reaction W(Cp)* → W(cyclo[CCHCHCHCH])* + H* on W(110) by harmonic transition-state theory on optB88-vdW//rev-vdW-DF2 (remark: the same calculation in rev-vdW-DF2 missed its lab check on barriers; an adsorbate's ring lies on the surface, and has nearly left its metal) => log10(k_rev/s⁻¹) at 300 °C, per site at unit coverages 4.7
adsorbate-free (-111) face of monoclinic-phase ZrO2, band of the rock of CH3 bonded to N (the highest in wavenumber of 3 such; one mode per cell) at the reacting site after the step SiMe3(NMe2) → SiMe3* + NMe2*, 1.3 nm² surface cell by rev-vdW-DF2 (remark: not checked against measurements; the product may have lower forms) => I_IR per cell (E ⊥ surface) 4.6 km/mol
amorphous oxide of Ga and Zn in the atomic ratio 1:5, O atom (neighbours Ga at 1.94 Å (which has 3 O), Zn at 1.99 Å (4 O), Zn at 2.04 Å (4 O), Zn at 2.05 Å (4 O); 3.47 Å from the defect) at an O vacancy holding one H (charge -1; as H on metal; the missing O was bonded to 1 Ga and 3 Zn; nearest metals Ga at 1.6 Å, Zn at 1.7 Å, Zn at 2.1 Å, Zn at 2.2 Å and Zn at 3.0 Å) by r2SCAN meta-GGA (remark: such values missed their lab check; a learned potential made the glass; it may ionize in a larger cell; metals trap two of the electrons, and in HSE06 such forms are almost never as stable as charge +1) => ¹⁷O quadrupole coupling constant (C_Q) 1.79 MHz, electric field gradient asymmetry parameter 0.17
hexafluoroacetylacetone (enol) adsorbed on fluorinated bixbyite Y2O3(111), with 3.1 bridging F per nm², intact molecule, surface coverage 0.52 nm^-2 by rev-vdW-DF2//r2SCAN+rVV10 (remark: not checked against measurements; at best metastable, as a reacted form is lower in r2SCAN+rVV10) => binding energy to the surface (negative if bound) -2.11 eV
pristine Mo(110), band of the umbrella of CH3 bonded to C (mixed with the antisymmetric deformation of CH3 bonded to C; the lower in wavenumber of 2 such; one mode per cell) at the reacting site before the step Et* → CH2=CH2* + H* (earlier: Et is adsorbed alone), 1.1 nm² surface cell by r2SCAN+rVV10 (remark: such values missed their lab check in r2SCAN+rVV10) => harmonic wavenumber 1418 cm^-1, harmonic frequency with H replaced by D 1066 cm^-1
Re [P63/mmc], free-standing 0.97 nm diameter [2-1-10] nanowire, 14 atoms per repeat, 300 K, current along the wire by RPBE on rescaled r2SCAN geometries (remark: not checked against measurements) => ballistic conductance G_b 13.1 G₀, conductance per unit cross-section in the ballistic limit 1.34 ×10¹⁵ S/m², ballistic conductance per unit area relative to bulk 1.21, fraction of bulk conductivity at the same constant scattering time 1.12
hydroxyl-covered hexagonal La2O3(0001) bearing 10.0 OH groups per square nanometer, surface O atom (bonded to H and 2 La, and to Ta of the adsorbate; donating an H bond to O; 0.1 Å below the adsorbate-free surface's top heavy atom) beside the adsorbed product of the step O-H* + O-Ta(NMe2)4* → (O)2Ta(NMe2)3* + HNMe2 (earlier: Ta(NMe2)5 binds at O-H and loses NMe2 as HNMe2), coverage = 0.83/nm2 by PBEsol ΔSCF on r2SCAN+rVV10 geometries (remark: its lab check passed, but had no case like this; one of several forms of this termination; the surface is metastable, as it has a lower form; the substrate's O line converged slowly; the product may have lower forms; a little less sure, as it converged slowly) => oxygen 1s core-electron binding energy shift (ΔCEBE) from the same level in the substrate 2.36 eV
ceria (CeO2), Bi on Ce's site, with the pure elements as reservoirs by HSE06 hybrid DFT (remark: a hybrid suits this metal reservoir poorly; not checked against measurements) => formation energy ΔE_f with the Fermi level at the center of the bandgap 8.93 eV, most stable charge state with the Fermi level at midgap -1 e, defect formation energy ΔH_D,q (q = +1, E_F = E_V) 8.07 eV, defect formation energy ΔH_D,q (q = -1, E_F = E_V) 10.74 eV
tetragonal GeO2, arsenic-hydrogen pair (As_Ge–H_i), charge +1, spin 1/2, about C1 symmetry, nucleus: O with 2 Ge at 1.87 to 1.92 Å and 1 As at 1.95 Å, 1.95 Å from the atom with the most spin by PBEsol on HSE06 geometries (remark: this charge is never the stable one) => ¹⁷O hyperfine coupling (A_xx + A_yy + A_zz)/3 -98.9 MHz, anisotropic ¹⁷O hyperfine coupling constant b (A∥ = a + 2b) -16.9 MHz, ¹⁷O quadrupole coupling constant 8.45 MHz, spin-up minus spin-down electron count in the atom's Voronoi cell 0.108 electrons
NbN [P-6m2], Fe migration by the interstitial mechanism by r2SCAN meta-GGA => Bader charge on Fe at the saddle point 0.10 e, magnetic moment of Fe at the transition state 0.52 μ_B, transition-state relaxation volume 18.4 Å3, d_min(Fe-N) at the TS 1.73 Å, d_min(Fe-Nb) at the TS 1.95 Å
amorphous oxide of Ga and Zn in the atomic ratio 1:2, Zn atom (bonded to 4 O; to 5 O without the defect; 2.71 Å from the defect) at an O vacancy holding one H (charge -1; as H on metal; the missing O was bonded to 4 Zn; nearest metals Zn at 1.7 Å, Zn at 2.0 Å, Zn at 2.3 Å, Zn at 2.7 Å and Zn at 3.3 Å) by r2SCAN meta-GGA (remark: not checked against measurements; a learned potential made the glass; it may ionize in a larger cell; metals trap two of the electrons, and in HSE06 such forms are almost never as stable as charge +1; includes a lasting rearrangement of the glass; without the cell's charged background, about 0.2 eV higher per unit of positive charge; with the core hole its sign may differ) => initial-state Zn 1s core-level binding energy shift relative to the Zn average in the defect-free film -0.09 eV, initial-state chemical shift of the Zn 1s XPS binding energy from the same atom's defect-free value 0.15 eV
non-crystalline In–Ga–Zn oxide with [In]:[Ga]:[Zn] = 1:3:2, H on metal at an O vacancy holding two H (charge +2) by HSE06 on r2SCAN geometries (remark: such values missed their lab check, which had only other elements; a learned potential made the glass; some sites include a lasting rearrangement of the glass) => avg. absolute ²H QCC (C_Q, 8 sites) 0.067 MHz, unsigned quadrupolar coupling C_Q of the ²H nucleus, lowest value among 8 sites 0.033 MHz, ²H nuclear quadrupole coupling constant C_Q (absolute value, maximum over 8 sites) 0.106 MHz, ²H C_Q magnitude std. dev. (1σ, 8 sites) 0.024 MHz
amorphous In-Zn oxide (In:Zn = 1:1), O atom (neighbours Zn at 1.93 Å (which has 4 O), Zn at 1.95 Å (4 O), Zn at 2.17 Å (4 O), In at 2.20 Å (5 O); 2.61 Å from the defect) at an O vacancy (charge +2; the missing O was bonded to 1 In and 3 Zn; nearest metals In at 1.9 Å, Zn at 2.2 Å, Zn at 2.6 Å, Zn at 3.0 Å and Zn at 3.3 Å) by r2SCAN with a full core hole (remark: such values missed their lab check; a learned potential made the glass; includes a lasting rearrangement of the glass) => shift in the O K-edge absorption threshold with respect to the same atom without the defect 0.41 eV, shift of the intensity-weighted mean energy of the O K-edge absorption vs. the same atom with the defect absent 0.11 eV
OCH3-terminated α-cristobalite SiO2(101) (4.9 OCH3/nm²), O atom (in OH; bonded to H, and to C of the surface; donating an H bond to O) of reacted atomic O (turned into OH (with H from the slab, on C)), coverage = 0.61/nm2 by HSE06 ΔSCF on r2SCAN+rVV10 geometries (remark: its lab check passed, but had no case like this; other products may be lower) => E_B(O 1s) (adsorbate-free surface E_vac = 0, calibrated to one experimental line) 537.23 eV, oxygen 1s core-electron binding energy shift (ΔCEBE) from the same level in the substrate 0.43 eV
β-Si3N4 [P63/m], Hf on Si's site next to Si on N's site, charge -2, spin 1/2, on the N site with 3 Si at a mean 1.74 Å, about C1 symmetry, nucleus: N with 3 Si at 1.70 to 1.81 Å, 4.16 Å from the atom with the most spin by DD-PBE0 on HSE06 geometries => isotropic hyperfine parameter A_iso of ¹⁴N 20.5 MHz, ¹⁴N dipolar HFCC A_dip (A∥ = A_iso + 2A_dip) 2.17 MHz, C_Q(¹⁴N) -2.26 MHz, spin-up minus spin-down electron count in the atom's Voronoi cell 0.054 electrons
H2F3⁻ attack on a Si(CH3)2(NH2)-NHSiH3 cluster representing SiCN with Si–N bond rupture in aqueous medium, 3 added explicit waters, c(etchant) = 1 mol/L, along the associative path by ωB97M-V/SMD//B3LYP-D4 (remark: this method missed its lab check; the change with temperature is unreliable; probably overstates the barrier, as another protonated group would leave first; ωB97M-V's Si-N barriers are far below those from measured etch rates) => Gibbs energy of activation at 80 °C taken as the largest increase from the reactants or any preceding minimum 43.9 kJ mol⁻¹, per-bond log10 TST rate (rate in s⁻¹) for 1 M etchant at T = 80 °C 6.4
amorphous HfO2 with 2 Br substituted for each O at 0.8 per nm², from the bare surface, recoil ejection of Hf from the surface, outward kick perpendicular to the surface on the Hf atom (5 Hf-O plus 1 Hf-Br surface bonds, 1.65 Å below the top atom), 1.19 nm² supercell at 0 K by r2SCAN+rVV10 on r2SCAN geometries (remark: not checked against measurements; a learned potential made the glass) => unrelaxed removal energy of neutral Hf (all atoms fixed) 23.89 eV
non-crystalline In–Ga–Zn oxide with [In]:[Ga]:[Zn] = 3:1:2, In atom (bonded to 6 O; 3.92 Å from the defect) (the higher in coupling of 2 such) at interstitial H (charge -1; as H on metal; nearest metals Zn at 1.7 Å, In at 1.9 Å, In at 2.2 Å, In at 2.8 Å and In at 3.2 Å) by HSE06 on r2SCAN geometries (remark: such values missed their lab check, which had only other elements; a learned potential made the glass; usually not the lowest form at this charge) => ¹¹⁵In nuclear quadrupole coupling constant (C_Q) 165 MHz
zero-bias junction of FE Hf0.5Zr0.5O2(001) (Pca2_1) with Ti-terminated TiN(111) on both sides, 8 cation planes thick, ordered alloy, rock-salt TiN strained to fit the film, single domain, polarization counted from cubic fluorite, with Ga in place of all the outermost cations and 1/2 O removed for each outermost cation at its top interface, polarized toward the top interface, planes counted from the interface that the polarization points away from by r2SCAN+rVV10 (remark: not checked against measurements; an interface reacted) => layer-averaged cation Bader charge (cation layer 7) 2.67 e, layer-averaged cation Bader charge (cation layer 8) 0.71 e
O1 Zn1, lead replacing zinc (Pb_Zn), total spin moment of 1 μB in the +1 charge state and 0 μB in the 0 charge state by DD-r2SCAN (remark: such values missed their lab check) => relaxation energy in charge state +1, from the equilibrium geometry of charge state 0 0.82 eV, Huang–Rhys factor in charge state +1, starting from the geometry of charge state 0 19, effective phonon frequency ħΩ for charge state +1 in the +1/0 configuration coordinate diagram 39 meV, relaxation energy in charge state 0, from the equilibrium geometry of charge state +1 0.78 eV, Huang–Rhys factor in charge state 0, starting from the geometry of charge state +1 19, effective phonon frequency ħΩ for charge state 0 in the +1/0 configuration coordinate diagram 36 meV
perovskite CaTiO3 with 2 K on the Ca site and 2 Ta on the Ti site in 8 formula units, one SQS, stress-free, space group Cc by r2SCAN+rVV10 (remark: not checked against measurements) => ECN of Ca 8, maximum displacement of calcium atoms from their ideal sites 0.36 Å, average Ti–ligand bond length 1.942 Å, shortest bond distance involving titanium 1.812 Å, ECN of Ti 5.6, maximum displacement of titanium atoms from their ideal sites 0.17 Å
reaction CO2* → CO* + O* on Ru/Si-terminated CsCl-type RuSi(110) precovered with 6.2 CO per nm², supercell area of 0.97 nm² by harmonic transition-state theory on RPBE//rev-vdW-DF2 (remark: the reactant is unbound in this method, so this means little) => 200 °C forward rate constant, log10(k/s⁻¹) 1.1, 300 °C forward rate constant, log10(k/s⁻¹) 2.8, 400 °C forward rate constant, log10(k/s⁻¹) 4.0
TS2 for H3O⁺-promoted hydrolytic cleavage of the Si–O bond of SiF3–OSiH3, a cluster model of SiO2, in water, 1 further explicit water, etchant at 1 mol/L, associative path; at this point: 2 H transfers by ωB97M-V/SMD//B3LYP-D4 => Wiberg bond index of the Si–O bond to the leaving group 0.51, net atomic charge of the silicon centre from intrinsic atomic orbitals 2.08 e, charge of the departing O atom in the intrinsic atomic orbital basis -0.83 e
borophosphosilicate glass (BPSG) with 3 B and 2 P atoms per 14 Si atoms (Si28B6P4O75 cell), reaction B-O + H2S → B-SH + H-O of one molecule with one B-O bond, for one 1.37 Å B–O bond chosen for a low-energy transition state, attacked B bonded to 3 O, leaving O bonded to 1 B and 1 Si with a bond angle of 127° by r2SCAN on r2SCAN+rVV10 geometries (remark: not checked against measurements; the glass is a bond-switching model) => ΔE(free molecule + empty glass → pre-reaction complex) 0.18 eV
reaction Co(iPr-amd)2* → Co(iPr-amd)* + iPr-amd* on Co/Si-terminated CoSi(100) precovered with 10.2 H per nm², 1.56 nm² cell, iPr-amd: N,N'-diisopropylacetamidinate by harmonic transition-state theory on RPBE//rev-vdW-DF2 (remark: only an estimate, as no saddle converged; may be too fast, as any rise to the separated fragments isn't counted; may be bound too weakly, as this method favours another spin) => base-10 logarithm of the reaction probability per incident gas molecule at 300 °C, if not blocked by the layer -31.1
zircon-type HfSiO4, cadmium replacing silicon (Cd_Si) by r2SCAN meta-GGA (remark: this charge state isn't settled) => net atomic charge of Cd from Bader analysis, defect charge state +3 1.28 e
Ga1 N1 [P6_3mc], Ni replacing Ga at an edge-type threading dislocation with an a-type Burgers vector, Burgers vector 1/3⟨11-20⟩, line along [0001], glide plane (1-100), core structure: 8 ring, one defect per 10.4 Å of line by HSE06 on r2SCAN geometries (remark: the same calculation in r2SCAN missed its lab check in Si; the clean core has a lower form, which was corrected for) => dislocation binding energy for a Fermi level 0.65 eV above the valence band maximum, positive if attractive 0.90 eV, dislocation binding energy for a Fermi level 2.84 eV above the valence band maximum, positive if attractive 1.06 eV
TS of Al–O bond cleavage by OH⁻ in water, for the AlCl2(H2O)–OAl(OH)2(H2O) cluster model of Al2O3, 3 further explicit waters, etchant at 1 mol/L, hydrolysis; at this point: Al-O breaks by B3LYP-D4/C-PCM => aluminum–oxygen separation along the bond to the leaving group 2.649 Å, magnitude of the imaginary wavenumber 102 cm^-1
amorphous form of InGaZnO4, Ga atom (bonded to 4 O; 3.94 Å from the defect) at an O vacancy with one H 2.3 Å away (charge -1; as H on metal; the missing O was bonded to 3 In and 1 Ga; the metals nearest to the vacant site are In at 1.9 Å, In at 1.9 Å, Ga at 2.1 Å, In at 2.6 Å and Ga at 3.6 Å) by LAK on r2SCAN geometries (remark: such values missed their lab check; a learned potential made the glass; it may ionize in a larger cell; metals trap two of the electrons, and in HSE06 such forms are almost never as stable as charge +1) => ⁷¹Ga quadrupole coupling constant (C_Q) -15.7 MHz
O-covered Ir(111) (0.25 ML, fcc sites, 2×2), F atom (bonded to Ta; F-Ta 1.85 Å; one of 2 alike) of intact adsorbed TaF5, coverage = 0.98/nm2 by r2SCAN ΔSCF on r2SCAN+rVV10 geometries (remark: its lab check passed, but had no case like this; a bond of the surface opens) => F 1s core-level binding energy (CLBE, Fermi-level reference, aligned to one measured peak) 684.27 eV
(100)-oriented Si0.5Ge0.5 with a 2×1 surface whose dimer atoms each carry one H, etch step (*Si)GeH3 → *SiH + GeH2(g) (GeH2 leaving; once the site has reacted with 2 H2), Ge–H = 1.53/1.53/1.54 Å and Ge–Si = 2.40 Å at the reacting Ge before scission of its 1.53 and 2.40 Å bonds, 1.22 nm² supercell by HSE06-D3(BJ)//r2SCAN+rVV10 with a ωB97M-V cluster correction (remark: r2SCAN+rVV10 missed its lab check on barriers; a lower path may exist; one random arrangement of the alloy; the products lie above the transition state; the saddle covers only part of the step) => ΔE‡ 1.51 eV, overall energy barrier (largest increase from any state to a subsequent one, including desorption) 1.83 eV
Hf1 N1 [Fm-3m], rhodium diffusion by exchange with a vacancy, on the Hf sublattice, in a pair with one Hf vacancy by RPBE on r2SCAN geometries (remark: not checked against measurements) => binding energy of the solute–vacancy pair (positive values mean binding) -0.06 eV